First-principles data

hexagonal La2O3 (space group P-3m1), Co on La's site, net spin 5 μB at charge +3 and 6 μB at charge +2 / DD-r2SCAN (remark: the same atoms are lower as another defect; may be a broken-symmetry spin state; the spin is unsure; the host also self-traps holes; such barriers missed their lab check, and real ones can be far lower) / classical capture barrier from the configuration-coordinate curves (hole capture at charge +2) 0.00 eV / Marcus capture barrier (hole capture at charge +2) 0.00 eV